Calculated properties

formula  theory  remark  shortest bond from adsorbate Ta to surface N [Å]  shortest bond from adsorbate Ta to surface Ta [Å]  shortest bond from adsorbate I to surface Ta [Å]  shortest bond from adsorbate N to surface Ta [Å]  longest Ta-I bond length within the adsorbate [Å]  Ta-N bond length within the adsorbate [Å]
Ta(NH2)I4 adsorbed on N-terminated ε-TaN(10-11)  rev-vdW-DF2  some starts fell apart, so it may be short-lived  2.03  2.80  2.81  2.31  3.24  2.23